Formula & Symmetry & System & Functional & Remark & ΔEf [eV per atom] \\
\hline
Sb2SSeTe & R3m & nanosheet, 1 layer & PBE+D2 & doubtful: it includes the strain energy of another functional's geometry & -0.16 \\
W3Ge2Si4 & Fmm2 & - & PBEsol & - & -0.29 \\
HfPtSe4 & - & nanosheet & PW91 & doubtful: it includes the strain energy of another functional's geometry & -0.81 \\
CaGe2Sn3O6 & Cm & - & PBE & - & -1.51 \\
Sn4S6TeSe & Pm & - & LDA & - & -0.50 \\
Ru4CoNiAl6 & Cmmm & - & SevenNet-0 (machine-learned potential) & - & -0.70 \\
ordered Si0.5Ge0.5 & R-3m & - & LDA & doubtful: it includes the strain energy of another functional's geometry & 0.02 \\
VPtNi & Imm2 & - & PBE & - & -0.44 \\
Sc4AlGaN6 & Cmmm & - & revTPSS & - & -1.49 \\
VS2 & P63/mmc & sheet, 1 layer & PBE+D3(BJ) & - & -0.89 \\
Ru2Ni2SiGe & P3m1 & - & PET-OMat-S (machine-learned potential) & - & -0.27 \\
YScInAlN4 & Pm & - & r²SCAN & doubtful: it includes the strain energy of another functional's geometry & -1.26 \\
ordered Sn0.25Si0.75O2 & P2 & - & PBEsol & - & -2.40 \\
NbSeTe & P-3m1 & nanosheet, 1 layer & rev-vdW-DF2 & doubtful: it includes the strain energy of another functional's geometry & -0.56 \\
PbPTe3 & R-3 & sheet, 1 layer & rSCAN & doubtful: it includes the strain energy of another functional's geometry & -0.12 \\
Sr2CoNiO5 & P4/mmm & - & WC & - & -2.02 \\